formula	symmetry	case	method	remark	electron affinity [eV]
MgSn2O3	Pnma, orthorhombic	(100) facet, terminated by O over O and Sn, from the bulk band edges	r²SCAN	-	3.19
Cu2InAlSe3S	P1, triclinic	(01-1) facet, terminated by Se over Al, from the bulk band edges	r²SCAN	-	4.41
Ca2CuFeO3S	P4/nmm, tetragonal	(001) facet, terminated by a half layer of Cu over S, from the bulk band edges	HSE06	-	3.15
Ag2InGaTe4	I-4, tetragonal	(001) facet, terminated by a half layer of Te over AgIn, from the bulk band edges	r2SCAN+rVV10	-	4.02
Na14Mn2O9	P-3, trigonal	(10-10) facet, terminated by Na over NaO, from the bulk band edges	r2SCAN+U	-	1.65
delta′-strontium metasilicate	P2_1/c, monoclinic	(10-2) facet, terminated by O (out of SrO) over Sr (out of SrO) and Si, from the bulk band edges	r²SCAN	-	0.15
niobium(III) oxide	R-3, rhombohedral	(10-11) facet, terminated by O over O and 2 Nb, from the bulk band edges	HSE06	-	3.53
BiCoSeO6	P-31c, trigonal	(10-10) facet, terminated by Co (out of CoSe) over a half layer of O, a half layer of O, Se (out of CoSe) and Bi2O4, from the bulk band edges	HSE06	-	4.05
CuCo4GaS8	F-43m, cubic	(100) facet, terminated by a half layer of Cu over 2 S, from the bulk band edges	r²SCAN	-	4.75
AlTiNbO6	P4_2nm, tetragonal	(100) facet, terminated by 3 O over AlTiNb, from the bulk band edges	HSE06	-	5.15
BeSnAsP	I2_12_12_1, orthorhombic	(001) facet, terminated by a half layer of As over BeSn, from the bulk band edges	r²SCAN	-	4.26
NaNdS2	R-3m	(10-11) surface, ending in half a plane of Na over S, from the bulk band edges	r²SCAN	4f levels left out	2.86
AgHg2AlSe4	I-42m, tetragonal	(001) facet, terminated by a half layer of Hg over 2 Se, from the bulk band edges	r2SCAN+rVV10	-	5.09
Ge7Si25	P1, triclinic	(110) facet, terminated by GeSi7 over 8 Si, from the bulk band edges	r²SCAN	-	4.20
HfTi2Pt4Sb4	I-42m, tetragonal	(101) facet, terminated by a half layer of Sb over Pt, from the bulk band edges	HSE06	-	3.47
V4OF11	P1, triclinic	(010) facet, terminated by 2 F over V2F2, from the bulk band edges	HSE06	-	5.58
Na2Mg2NiH6	Pnma, orthorhombic	(101) facet, terminated by Na over 2 H (out of NaH2), Na, Na (out of NaH2) and NaH3, from the bulk band edges	HSE06	-	0.51
double perovskite Ba2MnMoO6	Fm-3m, cubic	(100) facet, terminated by O over 2 Ba, from the bulk band edges	r2SCAN+U	-	1.59
Sr8N4S	F-43m, cubic	(311) facet, terminated by a half layer of Sr over N, 2 Sr, Sr and Sr, from the bulk band edges	r2SCAN+rVV10	-	1.70
SrZr(PO4)2	P-1, triclinic	(010) facet, terminated by Sr over O, from the bulk band edges	HSE06	-	0.14
double perovskite NaLa2IrO6	-	(11-3) facet, terminated by O over 2 O, from the bulk band edges	r²SCAN	-	4.04
Sr2HfS4	Pbam, orthorhombic	(010) facet, terminated by Sr over S, from the bulk band edges	HSE06	-	3.05
BaCdS2	Pnma, orthorhombic	(001) facet, terminated by S over Cd, from the bulk band edges	r2SCAN+rVV10	-	3.97
InAlW2O8	P-3m1, trigonal	(0001) facet, terminated by a half layer of In over O, from the bulk band edges	HSE06	-	2.05
SrB2S4	R-3, rhombohedral	(0001) facet, terminated by Sr over 3 S, from the bulk band edges	r²SCAN	-	3.99
BaCaV2O7	Pnma, orthorhombic	(100) facet, terminated by O over Ba, from the bulk band edges	HSE06	-	2.66
Mn2O(BO3)	P2_1/c, monoclinic	(10-1) facet, terminated by O (out of Mn2O3B) over Mn2O2B (out of Mn2O3B) and O, from the bulk band edges	r2SCAN+U	-	3.80
spinel zinc chromite	-	(311) facet, terminated by a half layer of Cr over 3 O, from the bulk band edges	r2SCAN+U	-	2.79
La3ScO6	R-3, rhombohedral	(11-20) facet, terminated by a half layer of La over O, from the bulk band edges	HSE06	-	-1.69
Sr4Te3Se	P2/c	(010) surface, ending in Sr2Te2 over Sr2TeSe, from the bulk band edges	HSE06	-	2.56
hexagonal holmium hydroxide	-	(10-11) facet, terminated by a half layer of H over O, a half layer of H and O, from the bulk band edges	HSE06	4f levels left out	0.54
Be2Sn2As3P	C2, monoclinic	(001) facet, terminated by a half layer of As over Sn, from the bulk band edges	r²SCAN	-	3.79